{"formula": "Si₂N₂O (amorphous, surface groups per nm²: 1.7 NH₂, 3.4 OH, 3.4 NH)", "case": "etch step (*NH)2(*O)Si(OH) + H2O(g) + H2O(g) → (*NH)(*O)Si(OH)2 + *NH2 + H2O(g) (H2O breaking the Si-N back bond, with a second H2O as the proton's relay), site: Si, initial bonds: O 1.62 Å, O 1.66 Å, N 1.70 Å, N 1.73 Å, bond broken: 1.73 Å, cell area: 1.18 nm²", "xc": "r2SCAN+rVV10", "remark": "its edge-sharing tetrahedra may be unusually reactive; one patch of a glass that a learned potential made; one site of one small amorphous model; the surface is metastable, as it has a lower form", "product Si-O bond length (new bond) [angstrom]": 1.63, "product N-H bond length (new bond) [angstrom]": 1.01}